{"compound": "O vacancy filled by one H in amorphous In-Ga-Zn oxide, In:Ga:Zn atomic ratio 5:1:6", "system": "mean value over the sites", "method": "r²SCAN", "remark": "a learned potential made the glass; not checked against measurements; leaves out levels buried in the valence band, so may be too shallow; some of its traps are shallow in r2SCAN, and may ionise in a larger cell", "occupied KS defect level relative to the CBM, charge state -1 [eV]": 0.00}
{"compound": "Si(100)-(2×1), with one H on each dimer atom", "system": "F atom (in FN; bonded to N) of reacted NF3 (split into FN (on Si) and 2 × F (on Si)), coverage 0.85 per nm²", "method": "r2SCAN on r2SCAN+rVV10 geometries", "remark": "other products may be lower", "ground-state q_Bader(F) [e]": -0.38}
{"compound": "nitrogen-on-oxygen substitutional defect in InGaZnO4 (amorphous)", "system": "in place of an O atom that had two Ga neighbors at 1.83 and 1.85 Å and one Zn neighbor at 1.96 Å", "method": "HISS", "remark": "a learned potential made the glass; not checked against measurements, and a related check on crystals missed; a single hole may be bound too weakly; one site in one model", "(+/0) thermodynamic transition level below the conduction band edge [eV]": 1.87, "(0/-) thermodynamic transition level below the conduction band edge [eV]": 0.79, "(+/0) thermodynamic transition level above the valence band edge [eV]": 1.58, "(0/-) thermodynamic transition level above the valence band edge [eV]": 2.66}
{"compound": "β-Si3N4 (0001) facet functionalized with NH2 at 6.0/nm² and NH at 6.0/nm²", "system": "N atom (in Cl4H5HfN3Ta; bonded to H, Ta and Hf) of the adsorbed product of the step Hf-N-H* + TaCl5 → Hf-N-TaCl4* + HCl (earlier: HfCl4 binds at N-H and loses Cl as HCl, then NH3 replaces the grafted group's Cl with NH2, releasing HCl (three times)), adsorption density 0.67 nm⁻²", "method": "PBEsol ΔSCF on r2SCAN+rVV10 geometries", "remark": "not checked against measurements; the product may have lower forms", "ΔEB(N 1s) relative to N bound to 3 H in NH3(g) [eV]": -5.44}